Calculated properties

Within DFT (PBE), Cr9FeSi6 [I4/m] is found to have a maximum local spin moment of 1.260 Bohr magnetons. β-gallium(II) sulfide [P6_3/mmc] was studied in vdW-DF-C09, where its frequency of the lowest Γ-point optical mode (negative values denote imaginary frequencies) equals 34.11 1/cm.